Calculated properties

Formula  Symmetry  Method  Remark  Result
Ga2SnSe4  #66  r2SCAN with spin–orbit coupling  -  ni at 900 K 6e+15 cm^-3
MgCd2Se3  #44  r2SCAN with spin–orbit coupling  -  ni at 900 K 1.1e+15 cm^-3
LiSrBi  Pnma  HSE06 with spin–orbit coupling  -  ni at 300 K 4.5e+14 cm^-3; ni at 600 K 1.9e+17 cm^-3; ni at 900 K 2.1e+18 cm^-3
LaCuW2O8  #2  r2SCAN with spin–orbit coupling  The undoped crystal's own electrons and holes change the coefficient by 10 μV/K or more up to 10¹⁸ per cm³ at 900 K, and the second set's often at heavier doping and lower temperature too. Those values hang on the gap, and on giving electrons and holes the same relaxation time. r2SCAN usually makes a gap too narrow. HSE06 gives these bands a gap of 2.63 eV  ni at 900 K 5.6e+16 cm^-3
cobalt sulfarsenide  #29  HSE06 with spin–orbit coupling  -  ni at 900 K 8.4e+15 cm^-3
InAlSb2  #115  r2SCAN with spin–orbit coupling  The undoped crystal's own electrons and holes change the coefficient by 10 μV/K or more up to 10¹⁸ per cm³ at 900 K, and the second set's often at heavier doping and lower temperature too. Those values hang on the gap, and on giving electrons and holes the same relaxation time. r2SCAN usually makes a gap too narrow. HSE06 gives these bands a gap of 1.02 eV  ni at 600 K 6.2e+15 cm^-3; ni at 900 K 2.1e+17 cm^-3
IrGa3  #136  r2SCAN with spin–orbit coupling  The undoped crystal's own electrons and holes change the coefficient by 10 μV/K or more up to 10²⁰ per cm³ at 300 K, up to 10²⁰ at 600 K and up to 10²¹ at 900 K, and the second set's often at heavier doping and lower temperature too. Those values, of which some even have their sign reversed, hang on the gap, and on giving electrons and holes the same relaxation time. HSE06 gives these bands no gap  ni at 300 K 1.3e+19 cm^-3; ni at 600 K 5.4e+19 cm^-3; ni at 900 K 1.3e+20 cm^-3
Lu2Ta2O7  #227  r2SCAN with spin–orbit coupling  The undoped crystal's own electrons and holes change the coefficient by 10 μV/K or more up to 10²⁰ per cm³ at 300 K, up to 10²¹ at 600 K and up to 10²¹ at 900 K, and the second set's often at heavier doping and lower temperature too. Those values hang on the overlap, and on giving electrons and holes the same relaxation time. r2SCAN can close a real gap. HSE06 gives these bands no gap  ni at 300 K 2e+20 cm^-3; ni at 600 K 3.4e+20 cm^-3; ni at 900 K 5.2e+20 cm^-3
Tl2Au2P2Se6  #12  r2SCAN with spin–orbit coupling  The undoped crystal's own electrons and holes change the coefficient by 10 μV/K or more up to 10¹⁸ per cm³ at 900 K, and the second set's often at heavier doping and lower temperature too. Those values hang on the gap, and on giving electrons and holes the same relaxation time. r2SCAN usually makes a gap too narrow. HSE06 gives these bands a gap of 1.55 eV  ni at 600 K 1.7e+15 cm^-3; ni at 900 K 1.4e+17 cm^-3
WP2  Cmc21  r2SCAN with spin–orbit coupling  The undoped crystal's own electrons and holes change the coefficient by 10 μV/K or more up to 10²¹ per cm³ at 300 K, up to 10²¹ at 600 K and up to 10²¹ at 900 K, and the second set's often at heavier doping and lower temperature too. Those values hang on the overlap, and on giving electrons and holes the same relaxation time. r2SCAN can close a real gap. HSE06 gives these bands no gap  ni at 300 K 1.4e+21 cm^-3; ni at 600 K 1.4e+21 cm^-3; ni at 900 K 1.5e+21 cm^-3
Ba3Sc2S6  #139  HSE06 with spin–orbit coupling  -  ni at 900 K 5.4e+14 cm^-3
GaAlSb2  #160  r2SCAN with spin–orbit coupling  The undoped crystal's own electrons and holes change the coefficient by 10 μV/K or more up to 10¹⁸ per cm³ at 600 K and up to 10¹⁹ at 900 K, and the second set's often at heavier doping and lower temperature too. Those values hang on the gap, and on giving electrons and holes the same relaxation time. r2SCAN usually makes a gap too narrow. HSE06 gives these bands a gap of 0.81 eV  ni at 300 K 1.1e+14 cm^-3; ni at 600 K 5.4e+16 cm^-3; ni at 900 K 7.3e+17 cm^-3
Cd3Te2Se  Cc  HSE06 with spin–orbit coupling  -  ni at 900 K 8.2e+15 cm^-3
CsPt2Se3  #166  r2SCAN with spin–orbit coupling  The undoped crystal's own electrons and holes change the coefficient by 10 μV/K or more up to 10¹⁹ per cm³ at 900 K, and the second set's often at heavier doping and lower temperature too. Those values, of which some even have their sign reversed, hang on the gap, and on giving electrons and holes the same relaxation time. r2SCAN usually makes a gap too narrow. HSE06 gives these bands a gap of 1.59 eV  ni at 600 K 9.9e+15 cm^-3; ni at 900 K 5.6e+17 cm^-3
Cu3AsO4  I-42m  HSE06 with spin–orbit coupling  -  ni at 300 K 2e+16 cm^-3; ni at 600 K 3.1e+18 cm^-3; ni at 900 K 2.1e+19 cm^-3
InGa7Sb8  #216  HSE06 with spin–orbit coupling  -  ni at 300 K 3.2e+14 cm^-3; ni at 600 K 6.6e+16 cm^-3; ni at 900 K 6.7e+17 cm^-3
DyAgTe2  #113  HSE06  -  ni at 900 K 8.6e+15 cm^-3
AgCuCdSiSe4  #82  HSE06 with spin–orbit coupling  -  ni at 900 K 8.4e+15 cm^-3
Rb2HgSnTe4  I-42m  HSE06 with spin–orbit coupling  -  ni at 600 K 2.2e+15 cm^-3; ni at 900 K 1.2e+17 cm^-3
silver fluoride  #194  HSE06 with spin–orbit coupling  -  ni at 900 K 3.4e+16 cm^-3
Rb2PdI2Br4  #139  HSE06 with spin–orbit coupling  -  ni at 600 K 1.5e+16 cm^-3; ni at 900 K 5.1e+17 cm^-3
rocksalt strontium polonide  -  HSE06 with spin–orbit coupling  -  ni at 900 K 1.1e+16 cm^-3
Mg2Al2Se5  #164  r2SCAN with spin–orbit coupling  -  ni at 900 K 1.3e+15 cm^-3
VO(PO4)  P4/n  r2SCAN with spin–orbit coupling  -  ni at 900 K 8.6e+15 cm^-3